First-principles data

compound	system	theory	remark	result
amorphous In-Ga-O with In:Ga = 3:1	O atom (bonded to 3 In at 2.08 to 2.24 Å), no defects, quench #6	r²SCAN with semicore states	such values missed their lab check; a learned potential made the glass	C_Q(¹⁷O) 4.97 MHz
an O vacancy near the interface of HfSiO4 on Si(001)	0.8 Å into the amorphous HfSiO4 from interface 1, the upper (001) face of Si against HfSiO4, at a site bonded to 2 Si	r2SCAN	one site in one model; one charge is only metastable; a nearby site is lower; a lower state of another sort isn't counted; a lower structure may be missing; the same calculation in HSE06 missed its lab check	Et − Ev (+2/+1), Si -0.25 eV; Et − Ev (+2/0), Si -0.58 eV
Zn and Sn co-doped wurtzite AlN (25% and 25% of cation sites, respectively)	zero external stress, single Al24Zn12Sn12N48 SQS cell, lowest-lying free (unconstrained) switching path found, 48-f.u. cell	r²SCAN+rVV10	not checked against measurements	barrier height for polarization switching 90.5 meV per formula unit
low-density a-InGaZnO4 (ρ = 4.75 g/cm³)	O atom (of a hydroxyl; neighbours Ga at 1.89 Å (which has 4 O), In at 2.17 Å (5 O); H at 0.977 Å; 0.98 Å from the defect) at interstitial H (charge +1; as a hydroxyl; nearest metals Ga at 2.5 Å, Ga at 2.7 Å, In at 2.8 Å, Ga at 3.3 Å and Ga at 3.9 Å), 1 eV broadening, energies calibrated against the measured ZnO peak	LAK with a full core hole on r²SCAN geometries	not checked against measurements; a learned potential made the glass; includes a lasting rearrangement of the glass	absolute height of the 1st of 3 peaks in the oxygen K-edge absorption spectrum 1.15 Mb; σ_abs at O K-edge peak 2 of 3 1.06 Mb; O K-edge absorption cross section at the 3rd of 3 peaks 0.41 Mb